At the r2SCAN+D4 level, C₁₂H₈Br₂AuN₄ (No. 2) (P = 2.5 GPa) (remark: doubtful: the average over energy may be far from the value at the Fermi level itself, and can even change the other way) shows an average DOS within approximately ±0.4 eV of the Fermi level of 0.104 states/eV per atom.

At the r2SCAN level, rock-salt NbC (shear strain of +2.25% between the [110] and [001] directions) shows a strain energy of 3.090 meV/atom and a tangential stress of 4.027 GPa.